compound, symmetry, case, theory, result
tetragonal CuLiAuPSe₄, #82, +1.5% uniaxial strain along [001], r2SCAN meta-GGA, strain-induced change in total energy 0.447 meV per atom; longitudinal stress in uniaxial tension (+) or compression (−) 0.442 GPa
monoclinic ordered Cs₁.₅Rb₀.₅AuP, #6, +1.5% biaxial strain in the (001) plane, r2SCAN+SOC, strain-induced change in total energy 0.726 meV per atom; mean biaxial stress (tension positive) 0.220 GPa
rhombohedral ordered Mg₀.₂Cd₀.₈S, #160, "-3.6% biaxial strain in the (11-20) plane, other dimensions held", r2SCAN meta-GGA, strain-induced change in total energy 28.85 meV per atom; mean biaxial stress (tension positive) -5.524 GPa
Rb2MgGeTe4, I-42m, "+1.6% biaxial strain in the (100) plane, other dimensions held", MACE-MPA-0 (machine-learned potential), strain-induced change in total energy 2.101 meV per atom; mean biaxial stress (tension positive) 0.545 GPa